According to HSE06, the (N_i–O_i) defect complex in Si (charge 0, spin 1/2, about Cs symmetry, nucleus: Si with 1 O at 1.64 Å, 1 N at 1.74 Å and 2 Si at 2.32 to 2.33 Å, 2.94 Å from the atom with the most spin) (remark: this charge is never the stable one) has a spin-up minus spin-down electron count in the atom's Voronoi cell of 0.013 electrons, a spin-up minus spin-down s occupation in the atom's PAW sphere of 0.003 electrons and a p contribution to the site's PAW-sphere spin magnetisation of 0.006 electrons.